Formula, System, Theory, Remark, Band composition (share of the assigned motion) [%]
"Ir(111), with a quarter layer of O in fcc hollows (2×2)", "band of the bend of CH bonded to two C and Ru (mixed with the skeletal bend at CH bonded to two C and Ru; the 6th highest in wavenumber of 6 such; 5 modes per cell) at the reacting site after the step RuCp2 → Ru(C5H5)* + C5H5*, 1.0 nm² cell", r2SCAN+rVV10, the product may have lower forms, 70
amorphous InGaZnO4 surface carrying 6.9 × 10¹⁴ OH/cm², "band of the wag of CH2 bonded to C and O (mixed with the umbrella of CH3 bonded to C; 3 modes per cell) at the reacting site after the step O-H* + Si(OEt)4 → O-Si(OEt)3* + EtOH, 1.2 nm² supercell", r2SCAN+rVV10, "one small patch, and a learned potential made the glass; the product may have lower forms", 58